Computed values

## Mo8PdY7Ba16O48 [No. 139]
r²SCAN+U results
mean atomic volume: 14.8 Å3/atom